{"compound": "rhombohedral TlAlP2", "space_group": "R3m", "method": "DFT-PBEsol", "formation energy [eV per atom]": -0.14}
{"compound": "hexagonal ordered InGa0.5Al0.5O3", "space_group": "P-6m2", "system": "biaxial ε_∥ = +2%, (11-20) plane", "method": "DFT (LDA)", "volume [Å³ per atom]": 11.3}